Simulation summary

| crystal | case | method | remark | result |
|---|---|---|---|---|
| perovskite SrTiO3 with 7 Ca for Sr in 8 formula units | one quasi-random cell, stress-free, space group Pm, pseudocubic axes a ≤ b ≤ c | PBEsol on r2SCAN+rVV10 geometries | not checked against measurements | average Born effective charge of Ti along the a axis 7.03 e; average Born effective charge of Ti along the b axis 6.92 e; average Born effective charge of Ti along the c axis 6.98 e; average Born effective charge of O along the a axis -3.16 e; average Born effective charge of O along the b axis -3.13 e; average Born effective charge of O along the c axis -3.15 e |
| anatase-type TiO2 containing 1 interstitial H and 1 Ti-site Y for every 16 formula units | stress-free Pm cell, most stable ordering found, in the frame of the ideal anatase cell with a ≤ b | PBEsol on r2SCAN+rVV10 geometries | not checked against measurements | average Born effective charge of Ti along the a axis 6.26 e; average Born effective charge of Ti along the b axis 6.35 e; average Born effective charge of Ti along the c axis 5.57 e; average Born effective charge of Y along the a axis 3.96 e; average Born effective charge of Y along the b axis 4.50 e; average Born effective charge of Y along the c axis 4.18 e |
| anatase TiO2 with 1 Ga for Ti and 1 Sb for Ti in 8 formula units | lowest arrangement found, stress-free, space group P-42m, the ideal anatase cell's axes a ≤ b | PBEsol on r2SCAN+rVV10 geometries | not checked against measurements | average Born effective charge of Ti along the a axis 6.44 e; average Born effective charge of Ti along the b axis 6.44 e; average Born effective charge of Ti along the c axis 5.28 e; average Born effective charge of Ga along the a axis 3.47 e; average Born effective charge of Ga along the b axis 3.47 e; average Born effective charge of Ga along the c axis 3.99 e |
| perovskite SrTiO3/CaTiO3 (111) superlattice | 1 and 1 cation planes in turn, stress-free, space group Pmn21, pseudocubic axes a ≤ b ≤ c | PBEsol on r2SCAN+rVV10 geometries | not checked against measurements | average Born effective charge of Ti along the a axis 7.13 e; average Born effective charge of Ti along the b axis 6.93 e; average Born effective charge of Ti along the c axis 6.93 e; average Born effective charge of O along the a axis -3.20 e; average Born effective charge of O along the b axis -3.15 e; average Born effective charge of O along the c axis -3.15 e |
| Y/F co-substituted rutile TiO2 (1 Ti-site Y and 1 O-site F per 8 f.u.) | minimum-energy configuration among those examined, no residual stress, sp. gr. Cm, rutile parent-cell axes (a ≤ b) | PBEsol on r2SCAN+rVV10 geometries | not checked against measurements | average Born effective charge of Ti along the a axis 5.66 e; average Born effective charge of Ti along the b axis 5.66 e; average Born effective charge of Ti along the c axis 6.66 e; average Born effective charge of Y along the a axis 4.29 e; average Born effective charge of Y along the b axis 4.29 e; average Born effective charge of Y along the c axis 4.95 e |
| TiO2 in the rutile structure | film orientation (001), coherent with MoO2 substrate, space group I-4, ideal rutile basis with a ≤ b | PBEsol on r2SCAN+rVV10 geometries | not checked against measurements | average Born effective charge of Ti along the a axis 4.95 e; average Born effective charge of Ti along the b axis 4.95 e; average Born effective charge of Ti along the c axis 7.26 e; average Born effective charge of O along the a axis -2.47 e; average Born effective charge of O along the b axis -2.47 e; average Born effective charge of O along the c axis -3.63 e |
| anatase TiO2 with 1 Zr for Ti in 8 formula units | (001) film at -2% biaxial strain, space group P1, the ideal anatase cell's axes a ≤ b | PBEsol on r2SCAN+rVV10 geometries | not checked against measurements | average Born effective charge of Ti along the a axis 6.49 e; average Born effective charge of Ti along the b axis 6.49 e; average Born effective charge of Ti along the c axis 5.40 e; average Born effective charge of Zr along the a axis 5.87 e; average Born effective charge of Zr along the b axis 5.87 e; average Born effective charge of Zr along the c axis 5.68 e |
| anatase TiO2 with 2 Er for Ti and 1 O vacancy in 12 formula units | lowest arrangement found, stress-free, space group P1, the ideal anatase cell's axes a ≤ b | PBEsol on r2SCAN+rVV10 geometries | not checked against measurements | average Born effective charge of Ti along the a axis 6.07 e; average Born effective charge of Ti along the b axis 5.28 e; average Born effective charge of Ti along the c axis 5.30 e; average Born effective charge of Er along the a axis 4.18 e; average Born effective charge of Er along the b axis 4.10 e; average Born effective charge of Er along the c axis 4.19 e |
| rutile-structured TiO2 with Ti-site co-substitution of 1 Ca and 2 Ta per 8-f.u. supercell | minimum-energy configuration among those examined, no residual stress, sp. gr. Cm, rutile parent-cell axes (a ≤ b) | PBEsol on r2SCAN+rVV10 geometries | not checked against measurements | average Born effective charge of Ti along the a axis 5.53 e; average Born effective charge of Ti along the b axis 5.53 e; average Born effective charge of Ti along the c axis 6.70 e; average Born effective charge of Ta along the a axis 7.49 e; average Born effective charge of Ta along the b axis 7.49 e; average Born effective charge of Ta along the c axis 7.54 e |
| rutile-structured TiO2 with Ti-site co-substitution of 2 Ga and 2 Sb per 8-f.u. supercell | lowest arrangement found, stress-free, space group Cmmm, the ideal rutile cell's axes a ≤ b | PBEsol on r2SCAN+rVV10 geometries | not checked against measurements | average Born effective charge of Ti along the a axis 4.92 e; average Born effective charge of Ti along the b axis 4.92 e; average Born effective charge of Ti along the c axis 7.41 e; average Born effective charge of Ga along the a axis 4.00 e; average Born effective charge of Ga along the b axis 4.00 e; average Born effective charge of Ga along the c axis 3.59 e |
| anatase-type TiO2 containing 1 interstitial Li and 1 Ti-site Ga for every 16 formula units | minimum-energy configuration among those examined, symmetry C2, at zero applied stress, ideal anatase axes ordered a ≤ b | PBEsol on r2SCAN+rVV10 geometries | not checked against measurements | average Born effective charge of Ti along the a axis 6.43 e; average Born effective charge of Ti along the b axis 6.43 e; average Born effective charge of Ti along the c axis 5.61 e; average Born effective charge of Ga along the a axis 3.91 e; average Born effective charge of Ga along the b axis 3.91 e; average Born effective charge of Ga along the c axis 3.88 e |
| periodic (001) heterostructure of rutile-structured TiO2 and SiO2 | sublayers of 2 and 2 cation planes, stress-free P-421m structure, axes as in undistorted rutile, ordered a ≤ b | PBEsol on r2SCAN+rVV10 geometries | not checked against measurements | average Born effective charge of Ti along the a axis 6.11 e; average Born effective charge of Ti along the b axis 6.11 e; average Born effective charge of Ti along the c axis 6.16 e; average Born effective charge of Si along the a axis 4.04 e; average Born effective charge of Si along the b axis 4.04 e; average Born effective charge of Si along the c axis 5.13 e |
| gallium- and molybdenum-doped TiO2 anatase (2 Ga and 1 Mo in place of titanium in 8 formula units) | lowest-energy configuration found, zero stress, space group Cm, ideal anatase axes with a ≤ b | PBEsol on r2SCAN+rVV10 geometries | not checked against measurements | average Born effective charge of Ti along the a axis 6.27 e; average Born effective charge of Ti along the b axis 6.11 e; average Born effective charge of Ti along the c axis 5.39 e; average Born effective charge of Ga along the a axis 4.20 e; average Born effective charge of Ga along the b axis 4.32 e; average Born effective charge of Ga along the c axis 3.76 e |
| Ruddlesden-Popper Sr2TiO4 with 2 Pb for Sr in 4 formula units | lowest arrangement found, stress-free, space group P-1, the ideal Ruddlesden-Popper cell's axes a ≤ b | PBEsol on r2SCAN+rVV10 geometries | not checked against measurements | average Born effective charge of Ti along the a axis 7.02 e; average Born effective charge of Ti along the b axis 6.66 e; average Born effective charge of Ti along the c axis 5.16 e; average Born effective charge of O along the a axis -3.07 e; average Born effective charge of O along the b axis -2.96 e; average Born effective charge of O along the c axis -2.75 e |
| rutile TiO2:Mg (1 Mg_Ti + 1 Mg_i per 16 f.u.) | minimum-energy configuration among those examined, no residual stress, sp. gr. Cm, rutile parent-cell axes (a ≤ b) | PBEsol on r2SCAN+rVV10 geometries | not checked against measurements; the rutile cell can't hold a distortion that may lower it | average Born effective charge of Ti along the a axis 5.37 e; average Born effective charge of Ti along the b axis 5.44 e; average Born effective charge of Ti along the c axis 6.93 e; average Born effective charge of Mg along the a axis 2.57 e; average Born effective charge of Mg along the b axis 2.22 e; average Born effective charge of Mg along the c axis 2.39 e |
| anatase-type TiO2 containing 2 interstitial H and 2 Ti-site Ga for every 8 formula units | minimum-energy configuration among those examined, symmetry P21, at zero applied stress, ideal anatase axes ordered a ≤ b | PBEsol on r2SCAN+rVV10 geometries | not checked against measurements | average Born effective charge of Ti along the a axis 6.57 e; average Born effective charge of Ti along the b axis 6.57 e; average Born effective charge of Ti along the c axis 4.77 e; average Born effective charge of Ga along the a axis 3.11 e; average Born effective charge of Ga along the b axis 3.11 e; average Born effective charge of Ga along the c axis 4.23 e |